Computed values

r²SCAN+rVV10 gives BiGaO3 (#161) a ΔHf of -1.73 eV per atom.

r²SCAN gives HfGaAl (#74) a ΔHf of -0.49 eV per atom.